SmPuN2Br (P21/m) | r²SCAN | electron effective mass along b: 6.8 m_e | electron effective mass along the c axis: 10 m_e
Al<sub>2</sub>Sn<sub>2</sub>S<sub>5</sub> (Pna2<sub>1</sub>, No. 33) | r²SCAN shifted to the HSE06 gap | calculated energy difference ΔE (absorption onset minus band gap): 0.09 eV | direct absorption onset at α = 10 μm⁻¹: 2.68 eV | 589 nm absorption coefficient due to k-conserving transitions: 0.00 per μm | η<sub>max</sub> of an ideal 0.5 μm thick solar cell (direct transitions only): 12.2 %